Calculated properties

PBEsol+DMFT gives Pt$_4$RhCr [Cm] a highest long-lived on-site d-electron moment in the paramagnetic (PM) phase of 2.073 μ_B, a maximum short-time (τ = 0) d-shell moment of 2.820 μ_B and a quasiparticle mass enhancement 1/Z of 1.980.
PBEsol+DMFT gives GaPt$_3$Fe(100) surface [C2/c] (4.4 Å thick layer) a highest long-lived on-site d-electron moment in the paramagnetic (PM) phase of 3.019 μ_B and a maximum short-time (τ = 0) d-shell moment of 3.135 μ_B.
PBEsol+DMFT predicts that the (10-11) surface of hexagonal FeGe [P6/mmm] (4.8 Å film) has a highest long-lived on-site d-electron moment in the paramagnetic (PM) phase of 1.394 μ_B, a maximum short-time (τ = 0) d-shell moment of 2.131 μ_B and a quasiparticle mass enhancement 1/Z of 3.058.
PBEsol+DMFT predicts that ScFeAl2 [P4/mmm] has a highest long-lived on-site d-electron moment in the paramagnetic (PM) phase of 0.975 μ_B, a maximum short-time (τ = 0) d-shell moment of 1.905 μ_B and a quasiparticle mass enhancement 1/Z of 1.613.
PBEsol+DMFT predicts that a neutral Ti vacancy in NaTi2O4 [Fd-3m] (28-atom cell) has a highest long-lived on-site d-electron moment in the paramagnetic (PM) phase of 0.000 μ_B and a maximum short-time (τ = 0) d-shell moment of 1.175 μ_B.
PBEsol+DMFT predicts that a P dopant on an O site (next to 2 Ru) in WRuO$_5$ [Pmma] (sublattice concentration 1/20) has a highest long-lived on-site d-electron moment in the paramagnetic (PM) phase of 0.276 μ_B and a maximum short-time (τ = 0) d-shell moment of 1.521 μ_B.
PBEsol+DMFT predicts that Ni$_4$MnGe(100) surface [C2/m] (7.5 Å thick layer) has a highest long-lived on-site d-electron moment in the paramagnetic (PM) phase of 3.369 μ_B and a maximum short-time (τ = 0) d-shell moment of 3.557 μ_B.
PBEsol+DMFT predicts that MoTi$_4$C$_4$(001) surface [I4/m] (4.3 Å thick layer) has a highest long-lived on-site d-electron moment in the paramagnetic (PM) phase of 0.044 μ_B and a maximum short-time (τ = 0) d-shell moment of 1.763 μ_B.
PBEsol+DMFT gives C substituting for O (next to 1 Cu) in Sr2CuO3 [Immm] (1 in 15) a highest long-lived on-site d-electron moment in the paramagnetic (PM) phase of 0.098 μ_B and a maximum short-time (τ = 0) d-shell moment of 0.684 μ_B.
PBEsol+DMFT gives Ta$_2$VSi$_2$ [P4/mbm] a highest long-lived on-site d-electron moment in the paramagnetic (PM) phase of 0.389 μ_B, a maximum short-time (τ = 0) d-shell moment of 1.867 μ_B and a quasiparticle mass enhancement 1/Z of 1.226.
PBEsol+DMFT predicts that Cr2ZnN [Cmcm] has a highest long-lived on-site d-electron moment in the paramagnetic (PM) phase of 0.866 μ_B, a maximum short-time (τ = 0) d-shell moment of 2.233 μ_B and a quasiparticle mass enhancement 1/Z of 1.963.
PBEsol+DMFT gives a neutral Al-site vacancy in D019 trinickel aluminide (24 atoms per supercell) a highest long-lived on-site d-electron moment in the paramagnetic (PM) phase of 0.207 μ_B and a maximum short-time (τ = 0) d-shell moment of 1.014 μ_B.
PBEsol+DMFT gives MoAu2 [Cmcm] a highest long-lived on-site d-electron moment in the paramagnetic (PM) phase of 0.316 μ_B, a maximum short-time (τ = 0) d-shell moment of 1.871 μ_B and a quasiparticle mass enhancement 1/Z of 1.200.
PBEsol+DMFT predicts that a Cd dopant on a Rh site in Rh$_3$Cr [Pm$\bar{3}$m] (sublattice concentration 1/24) has a highest long-lived on-site d-electron moment in the paramagnetic (PM) phase of 2.429 μ_B and a maximum short-time (τ = 0) d-shell moment of 3.076 μ_B.
PBEsol+DMFT gives a neutral Ti-on-Ir antisite defect in IrTiSi [Pnma] (24 atoms per supercell) a highest long-lived on-site d-electron moment in the paramagnetic (PM) phase of 0.172 μ_B and a maximum short-time (τ = 0) d-shell moment of 1.626 μ_B.
PBEsol+DMFT gives B2 MnNi a highest long-lived on-site d-electron moment in the paramagnetic (PM) phase of 3.637 μ_B and a maximum short-time (τ = 0) d-shell moment of 3.770 μ_B.